Simulation summary

bare Rh(111), surface Rh atom (bonded to 9 Rh, and to O of the adsorbate; 0.1 Å above the adsorbate-free surface's top heavy atom) beside intact adsorbed SiMe3(OH), coverage 1.01 per nm² by RPBE ΔSCF on r2SCAN+rVV10 geometries (remark: its lab check passed, but had no case like this) → Rh 3d5/2 core-level binding energy (CLBE, Fermi-level reference, aligned to one measured peak) 306.98 eV, E_B(Rh 3d5/2) − E_B(substrate Rh 3d5/2) -0.24 eV